loss of one Cl atom from adsorbed IrCl(CO)3 to the Ir(111) surface, leaving Ir(CO)3* and Cl*, at a silicon precoverage of 7.8 atoms per nm², 1.03 nm² cell by harmonic transition-state theory on optB88-vdW//rev-vdW-DF2 (remark: the same calculation in rev-vdW-DF2 missed its lab check on clean surfaces' barriers; a bond is so stretched that an adsorbate may be little more than its pieces; it may split as it lands; the surface itself rearranges; may be too fast, as any rise to the separated fragments isn't counted) → 200 °C forward rate constant, log10(k/s⁻¹) 12.5, 300 °C forward rate constant, log10(k/s⁻¹) 12.5, 400 °C forward rate constant, log10(k/s⁻¹) 12.5
melt-quenched amorphous InGaZnO4 (quench rate 3 K/ps), Zn atom (neighbours O at 1.93, 2.02, 2.04 and 2.25 Å; H at 1.82 Å; nearest metal In at 2.80 Å; 1.82 Å from the defect) at an O vacancy with one H 2.2 Å away (charge -1; as H on metal; the missing O was bonded to 1 In, 1 Ga and 2 Zn; the metals nearest to the vacant site are Ga at 1.7 Å, Zn at 1.8 Å, Zn at 2.3 Å, In at 2.4 Å and Zn at 2.9 Å) by r²SCAN (remark: not checked against measurements; a learned potential made the glass; metals trap two of the electrons, and in HSE06 such forms are almost never as stable as charge +1; without the cell's charged background, about 0.2 eV higher per unit of positive charge; with the core hole its sign may differ) → Zn 1s XPS binding energy shift (initial-state approximation) referenced to the mean of all Zn sites in the defect-free film 0.27 eV, initial-state contribution to the Zn 1s binding energy shift, referenced to the same atom with no defect present 0.13 eV
hafnium zirconate (Pc, #7), Ga replacing Hf adjacent to a vacant O site (Ga(Hf)–Va(O)), polar orthorhombic phase, Hf and Zr in alternate (001) planes, charge -2, spin 1/2, on the O site with 2 Hf and 1 Zr at a mean 2.11 Å, about C1 symmetry, nucleus: O with 2 Hf at 2.11 to 2.25 Å and 2 Zr at 2.16 to 2.20 Å, 2.2 Å from the atom with the most spin by r2SCAN on HSE06 geometries (remark: in a test radical the isotropic part was over 25% off the all-electron value) → isotropic hyperfine interaction with the oxygen-17 nucleus -11.4 MHz, electron–nuclear dipolar coupling constant T for ¹⁷O (A∥ = A_iso + 2T) -5.33 MHz
interstitial O near the interface of SiO2 on the polar faces of GaN, 3.0 Å into the GaN from interface 1, the Ga face, (0001), of GaN against SiO2, bonded to 4 Ga at charge +2, bonded to 3 Ga + 1 N at charge 0 by HSE (remark: one site in one model; shallow levels aren't counted; includes a wider rearrangement of the stack; the defect moves or rebonds away from this site) → equilibrium charge state with E_F = E_VBM of GaN 2 e, lowest-energy charge state with the Fermi level at the GaN CBM 0.00 e
sphalerite-type GaN with Ca and Sn occupying 12.5% and 12.5% of the cation sublattice, respectively, stress-free, one quasi-random Ga36Ca6Sn6N48 cell by r2SCAN+rVV10 (remark: not checked against measurements) → relative energy with respect to the wurtzite phase 16.2 meV per formula unit
pristine Rh(111), surface Rh atom (bonded to 9 Rh, and to N of the adsorbate; 0.1 Å above the adsorbate-free surface's top heavy atom; one of 3 alike) beside the adsorbed product of the step NMe2* → NMe* + CH3* (earlier: NMe2 is adsorbed alone), coverage 1.01 per nm² by r2SCAN ΔSCF on r2SCAN+rVV10 geometries (remark: its lab check passed, but had no case like this; the product may have lower forms) → E_B(Rh 3d5/2) (E_F = 0, calibrated to one experimental line) 307.21 eV, rhodium 3d5/2 core-electron binding energy shift (ΔCEBE) from the same level in the substrate -0.01 eV, initial-state term of ΔE_B(Rh 3d5/2) relative to the substrate line -0.15 eV, final-state (screening) contribution to the Rh 3d5/2 binding energy shift from the substrate line 0.14 eV
AlP (F-43m), in shear on (111) along [1-10], other stresses relaxed by RPBE (remark: the same calculation in r2SCAN missed its lab check) → ideal shear strength (first maximum of the true stress) 7.73 GPa
bare WC(0001), ending in W, ordered monolayer of the amine C10H6F17N (R-NH2 → RNH2*, R = 1H,1H,2H,2H-perfluorodecyl), 3.42 molecules per nm², 1 per cell by rev-vdW-DF2 (remark: not checked against measurements) → reaction energy per molecule relative to the uncoated surface and gas-phase molecules (negative = favorable) -1.97 eV, reaction energy per unit area relative to the uncoated surface and gas-phase molecules (negative = favorable) -6.7 eV/nm², bare-substrate work function 5.16 eV
amorphous In-Ga-Zn oxide (In:Ga:Zn = 3:2:1), Ga atom (bonded to 5 O; 3.05 Å from the defect) at interstitial H (charge +1; as a hydroxyl; nearest metals Ga at 2.4 Å, In at 2.6 Å, Ga at 2.7 Å, Ga at 3.1 Å and Ga at 3.2 Å) by r²SCAN (remark: such values missed their lab check; a learned potential made the glass; includes a lasting rearrangement of the glass; the sign means little, as η is near 1) → ⁷¹Ga quadrupolar coupling constant C_Q -16.2 MHz, quadrupolar asymmetry 0.98
adsorbed HCl on Si-terminated TaSi2(10-12) carrying 9.2 pre-adsorbed Cl per nm², 1.53 nm² cell by rev-vdW-DF2 (remark: the surface itself rearranges; the layer has a lower arrangement that the search missed; may include a further rebuilding of the surface; the layer is metastable) → q_ads (Bader) -0.01 e, work function change upon adsorption, ΔΦ 0.16 eV, highest harmonic vibrational frequency of the adsorbate 2723 cm⁻¹
clean, dimer-reconstructed Si0.5Ge0.5(100) with buckled dimers in a p(2×2) cell, etch step SOCl2(g) → Cl (on 1 Si) + SOCl (on 1 Ge) (SOCl2 breaking its S-Cl bond), 1.22 nm² cell by r2SCAN+rVV10 (remark: its k-points omit Γ, so the gap may be too wide; one random arrangement of the alloy) → position of the slab's highest filled level prior to reaction, with the vacuum level set to zero -5.29 eV, E_LUMO (slab, before reaction, vs. vacuum) -4.72 eV
intermediate formed in water when OH⁻ cleaves the Si-C bond of Si(OH)3-CH3 (cluster model of a low-k organosilicate), 1 further explicit water, etchant at 1 mol/L, associative path; at this point: adduct by ωB97M-V/SMD//B3LYP-D4 → Si-C WBO (bond to leaving group) 0.73, central Si atomic charge (IAO) 1.78 e, IAO charge on the leaving C -0.93 e
cubic yttrium sesquioxide, Co replacing Y (Co(Y)), on the Y site with 6 O neighbours at a mean 2.28 Å, net spin 3 μB at charge -1 and 2 μB at charge -2, in a metastable form at charge -1 by HISS (remark: one vibration describes it poorly; such barriers missed their lab check, and real ones can be far lower) → classical electron trapping barrier from configuration-coordinate potential energy curves, defect charge -1 before capture 0.18 eV, E_b (Marcus), electron capture, q = -1 0.12 eV
gas-phase reactant complex of SnCl2 + CH3C(O)OH -> Sn(CH3C(O)O)Cl + HCl (protolysis), singlet by ωB97X-D3(BJ) → entropy relative to the separated reactants at 298 K and 1 bar -162.2 J/(mol K), Hirshfeld charge of the first reactant fragment -0.16 e
ferroelectric Pca2_1 ZrO2(001) film sandwiched between Mo(110) electrodes under short-circuit conditions, 8 cation planes thick, bcc Mo strained to fit the film, abrupt single-domain model, polarization counted from cubic fluorite, with 1 O added for each outermost cation at its top interface by LDA on r2SCAN+rVV10 geometries (remark: not checked against measurements; such voltages were far off in lab checks, mostly with the wrong sign) → top-minus-bottom electron barrier asymmetry at D = 0, expressed as a voltage 0.14 V
hydroxylated α-Al2O3(0001), with 15.3 bridging OH per nm², C atom (in a molecule with no bond to the surface; bonded to H and 2 C; one of 5 alike) of intact adsorbed PhSH, coverage 0.73 per nm² by PBEsol ΔSCF on r2SCAN+rVV10 geometries (remark: not checked against measurements) → core-level C 1s binding-energy shift (relative to C bonded to H and 2 C in gaseous PhSH, a mean over 5 such atoms) -0.91 eV
Si vacancy near the SiO2/Si(001) interface (model 3), 2.1 Å into the Si from interface 1, at a site bonded to 4 Si by HSE (remark: one site in one model; one charge is only metastable; the defect moves or rebonds away from this site; includes a wider rearrangement of the stack; its rebonding leaves an atom further out short of a bond; this method missed its lab check) → (-1/-2) charge transition level above the a-SiO2 VBM 4.87 eV, E_CBM(a-SiO2) − ε(-1/-2) 2.60 eV
unsupported monolayer h-BN, one impact of a neutral 25 eV F atom, incident along the normal, on a line that passes 0.71 Å from B at the top and 0.73 Å from N at the top, slab at 0 K, depths below the host's highest atom, negative above it by r2SCAN molecular dynamics (remark: one trajectory, not a mean) → lattice kinetic energy of the slab at time 49.5 fs 7.98 eV, lattice kinetic energy of the slab at time 76.5 fs 12.55 eV, lattice kinetic energy of the slab at time 134.2 fs 10.44 eV, lattice kinetic energy of the slab at time 226.3 fs 9.51 eV, lattice kinetic energy of the slab at time 303.9 fs 11.91 eV, lattice kinetic energy of the slab at time 416.8 fs 7.43 eV
fluorinated monoclinic HfO2(-111), with 18.3 F per nm², ligand transfer F* + B(OCH3)3 → OCH3* + BF(OCH3)2, which hands OCH3 to a top Hf atom (originally bonded to 5 F and 3 O), 1.31 nm² cell by HSE06-D3(BJ)//r2SCAN+rVV10 (remark: not checked against measurements; other bonds change too; the product has a lower form; the starting site has a lower form; the surface is metastable, as it has a lower form) → net reaction energy including product desorption, relative to the separated reactants -0.03 eV, desorption energy of the product molecule 0.43 eV
GaN(10-10), with one NH2 on each top Ga and one H on each top N, etch step *Ga + *NH2 + HF(g) + HF(g) → *Ga-F + HF(g) + NH3(g) (HF turning NH2 into NH3, with a second HF as the proton's relay), 0.99 nm² cell by HSE06-D3(BJ)//r2SCAN+rVV10 → theoretical gap between the highest occupied and lowest unoccupied levels of the thin slab before reaction, including surface states 3.57 eV, position of the slab's highest filled level prior to reaction, with the vacuum level set to zero -5.73 eV, E_LUMO (slab, before reaction, vs. vacuum) -2.15 eV, theoretical thin-slab band gap including surface states after the reaction step and removal of any gaseous product 3.58 eV, vacuum-referenced energy of the slab's highest occupied state after reaction and desorption of any volatile product -6.05 eV, vacuum-aligned lowest unoccupied level of the product slab, free of gaseous products -2.48 eV
amorphous 3:1:1 indium-gallium-zinc oxide, O atom (bonded to 3 In; 2.60 Å from the defect) at an O vacancy (charge +2; the missing O was bonded to 1 In and 2 Ga; nearest metals Ga at 2.1 Å, Ga at 2.2 Å, In at 2.8 Å, In at 3.4 Å and In at 3.5 Å) by LAK on r2SCAN geometries (remark: such values missed their lab check; a learned potential made the glass) → oxygen-17 quadrupolar coupling C_Q 4.29 MHz
amorphous 10:1:1 indium-gallium-zinc oxide, O atom (bonded to 2 In and 1 Ga; 2.71 Å from the defect) at an O vacancy with one H 2.5 Å away (charge -1; as H on metal; the missing O was bonded to 3 In and 1 Ga; the metals nearest to the vacant site are Ga at 1.6 Å, In at 2.1 Å, In at 2.2 Å, In at 2.4 Å and In at 3.6 Å) by r²SCAN (remark: such values missed their lab check; a learned potential made the glass; the structure isn't a minimum in HSE06; metals trap two of the electrons, and in HSE06 such forms are almost never as stable as charge +1) → oxygen-17 quadrupolar coupling C_Q 3.72 MHz, quadrupolar asymmetry 0.58
heavily sulfur-doped 3C-SiC (F-43m) with 1.56% silicon-site substitution (7.6×10²⁰ cm⁻³), periodic array of neutral dopants, at the undoped r2SCAN lattice, site symmetry -43m, no spin-orbit coupling by TASK on r2SCAN geometries (remark: not checked against measurements; another form is close in energy, and other methods may prefer it) → penetration of the Fermi level into the rigid conduction band of the undoped host filled with as many electrons 0.688 eV, rigid-band density of states at the Fermi level of the undoped host at the same electron concentration 3.7e+21 per eV per cm³
zincblende cadmium(II) telluride, vacant Te site adjacent to a vacant Te site (Va(Te)–Va(Te)), charge 0, atom: Cd with 1 Cd at 2.75 Å and 2 Te at 2.99 Å, part of the defect by PBEsol ΔSCF on r2SCAN geometries (remark: such values missed their lab check, which had only other elements) → Cd 3d core-electron binding energy shift (ΔCEBE) relative to the pristine lattice -0.12 eV